Simulation summary

r2SCAN meta-GGA gives the (041) surface of Mn2Pd5Zn in Pbam a surface energy of 1.55 J/m2.

r2SCAN meta-GGA gives Zr2TlC MAX phase a net magnetic moment of 0.00 μB/atom.

r2SCAN+rVV10 gives intermetallic SrPd in Cmcm, orthorhombic a volume of 26.6 Å³/atom.

DFT (PBEsol) gives intermetallic CaZn2 in P63/mmc, hexagonal a net magnetic moment of 0.00 μB/atom.

r2SCAN meta-GGA gives tetragonal Zn2TiO4 a net magnetic moment of 0.00 μB/atom.

r2SCAN meta-GGA predicts that NbFe3Ni12 in P4/mmm has a formation energy of -0.14 eV/atom.

r2SCAN meta-GGA gives Cd2Si2AsP3(210) in C2, monoclinic a surface energy of 0.78 J/m2.

r2SCAN meta-GGA gives intermetallic Fe3CoAl4 in P4/mmm, tetragonal a formation energy of -0.30 eV/atom.